Calculated properties

Si2CGe [R3m] was studied in RPBE, where its density of states within about 0.4 eV of the Fermi level equals 0.255 states/eV per atom.
Within DFT (PBE), ordered LuScAs0.5P1.5 [I4/mmm] is found to have a density of states within about 0.4 eV of the Fermi level of 0.132 states/eV per atom and an energy of mixing from LuScP2 and LuScAs2 in the P4/mmm structure of 1.381 meV/atom.